Calculated properties

## polar orthorhombic HfO$_2$ (space group Pca2₁), clamped to the polar phase's (011) plane at -3% biaxial strain, in its own lowest orientation
r2SCAN+rVV10 results
mean q$_B$(Hf): 2.72 e
mean q$_B$(O): -1.36 e

## phosphosilicate glass (PSG) with P:Si = 1:8 (Si$_{32}$P$_4$O$_{74}$ model), one Ne atom, at one cell's bottleneck, in a ring of 9 Si, 1 P and 10 O atoms, centred 2.21 Å from the nearest atom of the undisturbed glass, closest contact Ne to O 2.49 Å
transition-state theory on r2SCAN+rVV10 results
remark: not checked against measurements; the glass is a bond-switching model; uncertain by an order of magnitude or more; a real film may be far more permeable
log₁₀[P/(mol m⁻¹ s⁻¹ Pa⁻¹)] (that cell, dilute gas, 25 °C): -18.4
log₁₀[P/(mol m⁻¹ s⁻¹ Pa⁻¹)] (that cell, dilute gas, 200 °C): -16.7
log₁₀[P/(mol m⁻¹ s⁻¹ Pa⁻¹)] (that cell, dilute gas, 400 °C): -15.8
log₁₀[P/(mol m⁻¹ s⁻¹ Pa⁻¹)] (that cell, dilute gas, 900 °C): -14.9

## La$_3$Pt$_2$ (R$\bar{3}$, rhombohedral), r2SCAN structure
r2SCAN with spin–orbit coupling results
mean Fermi velocity v$_F$: 1.70 ×10⁵ m/s

## Si (Fd$\bar{3}$m, cubic), iron interstitial at the Lomer edge dislocation, Burgers vector 1/2⟨110⟩, line along ⟨110⟩, glide plane (001), core structure: 5/7 ring, one defect per 15.4 Å of line
HSE06 on r2SCAN geometries results
remark: the same calculation in r2SCAN missed its lab check; the crystal between the cell's cores is strongly sheared
defect–dislocation binding energy for q = +1, positive for attraction: 0.20 eV
defect–dislocation binding energy for q = 0, positive for attraction: 0.16 eV

## amorphous SiO$_2$ (4.1 F nm⁻²), ligand transfer F* + AlCl(CH3)2 → Cl* + AlF(CH3)2, which hands Cl to a top Si atom (originally bonded to 3 O and 1 F), 1.45 nm² cell
r2SCAN+rVV10 results
remark: one patch of a glass that a learned potential made
interatomic Cl-Si distance in the activated complex (bond made by the reaction): 2.40 angstrom
interatomic Al-F distance in the activated complex (bond made by the reaction): 1.86 angstrom
interatomic Al-Cl distance in the activated complex (bond cleaved by the reaction): 2.27 angstrom
interatomic F-Si distance in the activated complex (bond cleaved by the reaction): 1.76 angstrom
minimum possible magnitude of the TS imaginary frequency: 63 cm^-1

## amorphous In-Ga-Zn oxide (In:Ga:Zn = 2:3:1), O atom (bonded to 1 In and 1 Ga at 1.79 to 2.06 Å), defect-free, quenched sample 2
HSE06 on r2SCAN geometries results
remark: such values missed their lab check; a learned potential made the glass; the sign means little, as η is near 1
electric quadrupole coupling constant C_Q of the O-17 nucleus: -5.92 MHz

## amorphous InGaZnO_x (In/Ga/Zn molar ratio 3/1/1), O atom (neighbours Ga at 1.95 Å (which has 4 O), In at 2.15 Å (5 O), In at 2.18 Å (5 O), In at 2.25 Å (6 O)), defect-free, quenched sample 4
HSE06 ΔSCF on r2SCAN geometries results
remark: not checked against measurements; a learned potential made the glass
O 1s chemical shift in binding energy, referenced to the average of all O sites in the defect-free film: 0.74 eV

## zinc-blende ZnSe (F$\bar{4}$3m, cubic), Ge atom occupying a Zn lattice site
DFT-HSE06 results
remark: a further charge may be stable
highest stable charge state: 2 e
q$_{min}$ (lowest stable charge state): 0.00 e

## vacancy-compensated B-doped ZrO$_2$ (monoclinic, P21/c) with 6.25% B on cation sites and 1.56% vacancies on O sites, stress-free, one quasi-random Zr30B2O63 cell
r2SCAN+rVV10 results
monoclinic β angle: 99.0 °
cell volume normalized per cation site: 35.08 Å³

## bare Cu(111), reaction C4H10N* + H2 → BuNH2 + H* at a full inhibitor layer of butylamine (bound by BuNH2 → C4H10N* + ½ H2; 6.1 per nm²), 1.48 nm² cell
optB88-vdW//r2SCAN+rVV10 results
remark: r2SCAN+rVV10 missed its lab check on layers' densities and losses; a higher saddle may lie on the way; an unconfirmed saddle; the saddle may be that of another motion
E$_{TS}$ − E(separated reactants): 0.72 eV
greatest barrier out of a local minimum on the reaction path: 0.26 eV

## cyclo[CH(SiI$_3$)CHCHCHCH]/IrSi(011), Si-terminated (axes b < a < c)
detailed balance with unit sticking on optB88-vdW//rev-vdW-DF2 results
remark: the same calculation in rev-vdW-DF2 missed its lab check on binding energies
log10 of the thermal desorption rate constant k$_{des}$ in s⁻¹ at 200 °C: 0.8
log10 of the thermal desorption rate constant k$_{des}$ in s⁻¹ at 300 °C: 4.2
log10 of the thermal desorption rate constant k$_{des}$ in s⁻¹ at 400 °C: 6.5

## amorphous InGaZnO_x (In/Ga/Zn molar ratio 2/1/1), In atom (neighbours O at 2.03, 2.05, 2.07, 2.19 and 2.52 Å; nearest metal Ga at 3.07 Å; 3.07 Å from the defect) at interstitial H (charge +1; as a hydroxyl; nearest metals Zn at 2.5 Å, In at 2.5 Å, In at 2.6 Å, Ga at 2.7 Å and In at 3.1 Å)
DFT-r2SCAN results
remark: such values missed their lab check, which had only other elements; a learned potential made the glass
¹¹⁵In quadrupolar coupling constant C_Q: 366 MHz
asymmetry η$_Q$ of the quadrupole coupling tensor: 0.59

## an isolated pair of neutral Al and Xe atoms, lowest electronic state found, the interaction energy over the bare nuclei's repulsion
scalar-relativistic r2SCAN results
remark: not checked against measurements
screening function Φ(R = 2 Å): 0.000938
screening function Φ(R = 2.2 Å): 0.000529
screening function Φ(R = 2.4 Å): 0.000294
screening function Φ(R = 2.6 Å): 0.000159
screening function Φ(R = 2.8 Å): 8.04e-05
screening function Φ(R = 3 Å): 3.56e-05

## YCu2Si2 (I4/mmm)
PBEsol + Boltzmann transport results
remark: the same calculation in r2SCAN missed its lab check
electrical resistivity due to phonon scattering at 295 K, current along a: 9.42 μΩ cm
electron-phonon resistivity at 295 K along [001]: 8.75 μΩ cm
directionally averaged electron-phonon resistivity at 295 K: 9.18 μΩ cm

## clean Ru(0001) surface, reaction HfCl4 → HfCl3* + Cl* at a full inhibitor layer of diethyl disulfide (bound by Et2S2 → 2 C2H5S*; 2.5 per nm²), 1.57 nm² cell
r2SCAN+rVV10 results
remark: the inhibitors move aside, over an unknown barrier
d$_{TS}$(Hf–Cl), reacting atoms: 2.88 angstrom
d$_{TS}$(Hf–Ru), reacting atoms: 2.63 angstrom
d$_{TS}$(Cl–Ru), reacting atoms: 2.93 angstrom

## β-Ga$_2$O$_3$, Sn atom occupying a Ga lattice site complexed with a N atom occupying an O lattice site, charge 0, on the O site with 4 Ga at 1.87 to 2.07 Å and the Ga site with 6 O at 1.94 to 2.07 Å
DFT-r2SCAN results
remark: such values missed their lab check, which had only other elements
Ga 2p binding energy shift relative to defect-free bulk in the initial-state approximation (single atom 2.3 Å from the defect centre): -0.23 eV
Ga 2p binding energy shift relative to defect-free bulk in the initial-state approximation (single atom 2.4 Å from the defect centre): -0.17 eV
Ga 2p binding energy shift relative to defect-free bulk in the initial-state approximation (single atom 2.5 Å from the defect centre): -0.32 eV
Ga 2p binding energy shift relative to defect-free bulk in the initial-state approximation (single atom 4.4 Å from the defect centre): 0.16 eV

## α-Al2O3 (R-3c), C on O's site next to interstitial H, charge 0, spin 1/2, about C1 symmetry, nucleus: C with 1 H at 1.09 Å and 4 Al at 1.96 to 2.08 Å, part of the defect and with the most spin
DFT-HSE06 results
smallest-magnitude principal component of the carbon-13 HFC tensor: -17.2 MHz
¹³C hyperfine principal value A$_2$ (intermediate in magnitude): -18.6 MHz
¹³C hyperfine tensor eigenvalue with the largest absolute value: 184 MHz
core spin-polarisation contribution to the ¹³C Fermi contact term: -74.7 MHz

## InGaZnO$_4$ (amorphous, quench rate = 270 K/ps), O atom (neighbours Zn at 1.93 Å (which has 4 O), Zn at 2.04 Å (4 O), Zn at 2.10 Å (3 O), In at 2.14 Å (5 O); 2.95 Å from the defect) at an O vacancy holding two H (charge 0; as two H on metals; the missing O was bonded to 3 Zn; nearest metals Zn at 1.6 Å, Zn at 2.1 Å, Zn at 2.3 Å, Zn at 3.1 Å and In at 3.7 Å)
HSE06 ΔSCF on r2SCAN geometries results
remark: not checked against measurements; a learned potential made the glass
O 1s chemical shift in binding energy, referenced to the average of all O sites in the defect-free film: 0.55 eV

## bare cubic TaN(100), distorted, O atom (in OH; bonded to H, and to Ta of the surface) of reacted acetylacetone (enol) (split into C5H7O (on Ta) and OH (on Ta)), coverage 0.65 per nm²
r2SCAN+rVV10 results
remark: the thin slab distorts; the surface is metastable, as it has a lower form; other products may be lower
O–H bond length: 0.97 angstrom
adsorbate–substrate bond distance d(O–Ta): 1.92 angstrom
height above the topmost non-hydrogen atom of the adsorbate-free surface: 1.5 angstrom

## gas-phase dissociative ionization e⁻ + FeCpH(CO)2 → FeCp(CO)2⁺ + H + 2 e⁻
B2GP-PLYP-D3(BJ)//ωB97X-D3(BJ) results
remark: not checked against measurements
E$_{th}$ (thermochemical, 0 K): 10.56 eV

## gas-phase dissociation W(SiMe3)F5 → WF5 + SiMe3
PBE0-D3(BJ)//ωB97X-D3(BJ) results
remark: not checked against measurements
BDE at 0 K: 1.89 eV

## gaseous Hf(O)H2, name: dihydridooxohafnium
ωB97M-V//ωB97X-D3(BJ) results
remark: not checked against measurements
vertical ionisation energy (VIE): 10.51 eV
first adiabatic ionization energy (cation relaxes to a rearranged structure): 7.33 eV
vertical EA: 1.31 eV
EA_ad: 1.35 eV
vertical detachment energy of the anion: 1.48 eV

## gaseous Ge(allyl)Cl3, name: (allyl)trichlorogermane
binary-encounter-Bethe (BEB) theory on Hartree-Fock orbitals with an ωB97M-V threshold results
remark: not checked against measurements
total ionisation cross section σ$_{ion}$ for 10 eV electrons: 0.0235 Å²
total ionisation cross section σ$_{ion}$ for 12 eV electrons: 0.329 Å²
total ionisation cross section σ$_{ion}$ for 15 eV electrons: 1.91 Å²
total ionisation cross section σ$_{ion}$ for 20 eV electrons: 6.22 Å²
total ionisation cross section σ$_{ion}$ for 30 eV electrons: 12.4 Å²
total ionisation cross section σ$_{ion}$ for 50 eV electrons: 17.5 Å²

## amorphous InGaZnO_x (In/Ga/Zn molar ratio 1/1/4), In atom (bonded to 4 O; to 5 O without the defect; 3.71 Å from the defect) at an O vacancy (charge +2; the missing O was bonded to 4 Zn; nearest metals Zn at 2.0 Å, Zn at 2.1 Å, Zn at 2.2 Å, Zn at 2.8 Å and Zn at 3.3 Å)
HSE06 on r2SCAN geometries results
remark: such values missed their lab check, which had only other elements; a learned potential made the glass; the sign means little, as η is near 1
¹¹⁵In quadrupolar coupling constant C_Q: 237 MHz

## sigma-9 (221)[1$\bar{1}$0] symmetric tilt grain boundary in bcc Mo containing O, one solute atom per 0.89 nm²
RPBE results
remark: only its sign in r2SCAN was checked against measurements
Rice-Wang change in work of separation per solute atom, solute at its most stable site on either fracture surface (negative if embrittling): -1.34 eV

## monoclinic ZrO2(010) between TiN(001) electrodes with 5.5 more O per nm², interstitial H (2.0 Å into the monoclinic ZrO2(010) from the electrode's outer plane; nearest its centre are H at 0.0 Å, O at 1.0 Å and O at 2.1 Å) in a stack
PBEsol on r2SCAN geometries results
remark: atoms' shifts narrowly missed their lab check; one small model of the interface
defect-induced O 1s BE shift in the initial-state approximation (one atom, 1.0 Å from the defect center): 0.67 eV
defect-induced O 1s BE shift in the initial-state approximation (one atom, 2.1 Å from the defect center): 0.06 eV
defect-induced Ti 2p BE shift in the initial-state approximation (one atom, 2.4 Å from the defect center): -0.09 eV
defect-induced N 1s BE shift in the initial-state approximation (one atom, 2.5 Å from the defect center): 0.03 eV
defect-induced Zr 3d BE shift in the initial-state approximation (one atom, 2.6 Å from the defect center): 0.17 eV
initial-state contribution to the defect-induced O 1s binding-energy shift ΔE$_B$, averaged over 2 atoms at a distance of 2.8 Å from the defect center: 0.01 eV

## the aqueous conversion of [In(C2H7NO)(H2O)4]³⁺ (octahedral, singlet, ligand bound by 1 alcohol OH and 1 amine N, protonated at coordinated alcohol O) to [In(C2H7NO)(H2O)5]³⁺ (octahedral, singlet, ligand bound by 1 amine N, protonated at alcohol O), balanced by liquid water; ligand, in any protonation state: ethanolamine
r2SCAN-D4/SMD//B3LYP-D4 with no outer waters results
remark: not checked against measurements
ΔG° at 25 °C: 8.9 kJ mol⁻¹

## clean TiN(100), reaction Mo(cht)(CO)3 → Mo(cht)(CO)2* + CO* (Mo(cht)(CO)3 = tricarbonyl(cycloheptatriene)molybdenum), 1.16 nm² cell
r2SCAN+rVV10 results
Mo–C separation at the saddle point for the bond that breaks: 2.45 angstrom
lower bound on ν$_{imag}$ of the transition state: 63 cm^-1
zero-point energy of the transition state less that of the separated reactants: -0.06 eV

## free-standing Hf$_{0.5}$Zr$_{0.5}$O$_2$ slab (parent phase: polar orthorhombic Pca21, orientation: (100), cation layers: 8), polar axis c, Hf and Zr in alternate planes, with 2 H2O taken up on each face per 26 Å² cell
HSE06 on r2SCAN+rVV10 geometries results
remark: not checked against measurements
E − E$_{ref}$ (ref.: bulk monoclinic P21/c with isolated H$_2$O at 0 K): 67.1 meV per cation
E$_{rel}$ of the parent crystal (reference: bulk monoclinic P21/c): 66.5 meV per cation

## substitutional P atom in the top layer of Pt(111), P relaxes off the site
r2SCAN+rVV10 on rescaled rev-vdW-DF2 geometries results
remark: the same calculation in rev-vdW-DF2 missed its lab check on pure metals
substitutional impurity formation energy (μ_P set by gaseous PH$_3$ minus 3/2 H$_2$, μ_Pt by bulk solid Pt): -0.98 eV
seg. energy (ref. like site at depth 4.6 Å, negative favors this site): -0.69 eV

## amorphous SiOCN with 11% H (modelled as Si40O40N18C10H14), one H2 molecule, at one cell's bottleneck, in a ring of 7 Si, 2 N and 5 O atoms, centred 1.76 Å from the nearest atom of the undisturbed glass, closest contact H to O 2.10 Å
rev-vdW-DF2 on r2SCAN+rVV10 geometries results
remark: not checked against measurements; the glass is a bond-switching model
permeation energy barrier ΔE$_{perm}$ (top of the easiest pathway through the glass, with the free gas as zero): 1.02 eV
migration barrier from the lowest-energy site to the highest saddle point on the most favorable path through the glass: 1.18 eV

## interstitial O in a stack of monoclinic HfO$_2$(010) sandwiched between TiN(001) electrodes, 6.4 Å from the electrode's outer plane at interface 1, in the monoclinic HfO2, 9.4×10¹³ per cm²
LAK results
remark: one site in one model; the defect moves or rebonds away from this site; includes another atom's leaving its site
defect charge state with E$_F$ aligned to the electrode Fermi level: -2 e
number of electrons the electrode gains from the defect, from Bader analysis: -1.01
oxygen Bader charge: -1.36 e